First-principles data

Compound; Space group; Functional; Heat of formation [eV per atom]
AgCuMgSiSe4; I-4; r2SCAN meta-GGA; -0.62